Compound & System & Method & Remark & -1/-2 CTL relative to the In0.5Ga0.5As VBM [eV] \\
\hline
V_As near the interface of Al2O3 with cation-terminated In0.5Ga0.5As(001) & interface 1, upper (001) surface of In0.5Ga0.5As, cation-terminated, adjoining Al2O3: site 7.9 Å within In0.5Ga0.5As, bonded to 2 Ga + 2 In & TASK & one site in one model; one charge is only metastable; not converged with the cell's size; the same calculation in HSE06 missed its lab check & 1.06 \\